DFT results

TeS$_2$ [No. 5] (shear strain of +6.75% between the [001] and [010] directions) was studied in r2SCAN+D3(BJ) (remark: doubtful: it relaxed to a cell whose proportions differ from the given one's by over 8%), where its calculated smallest direct gap equals 1.632 eV.
RaIn$_2$Br$_6$ [No. 146] was studied in HSE06+D3(BJ), where its volume equals 38 Å³/atom.
Within DFT-LDA, RbBrF$_2$ [No. 194] (-1% isotropic strain within the (0001) plane) is found to have an energy relative to the unstrained cell of 0.290 meV/atom and a mean in-plane stress, positive in tension of -0.188 GPa.
Ta$_4$N$_3$ [No. 139] (ε_[001] = +0.8%, uniaxial) was studied in r2SCAN meta-GGA, where its density of states within about 0.2 eV of the Fermi level equals 0.271 states/eV per atom, its energy relative to the unstrained cell equals 1.308 meV/atom and its uniaxial stress, positive in tension equals 4.308 GPa.
Sr$_2$Sb$_2$O$_2$S$_3$ [No. 12] (-2.4% isotropic strain within the (001) plane) was studied in r2SCAN meta-GGA, where its longest distance from S to its first shell of neighbours equals 3.351 Å and its strain normal to the (001) plane equals 1.413 %.
NiCu [No. 221] was studied in DFT-LDA, where its net magnetic moment equals 0.0 μB/atom.
Ge3Si6C [Cm] (+1.5% uniaxial strain along [001]) was studied in MACE-MPA-0 (machine-learned potential), where its volume equals 19 Å³/atom.
Ca$_2$CdTe$_2$S [No. 71] was studied in DFT (PBEsol), where its bulk modulus equals 47 GPa.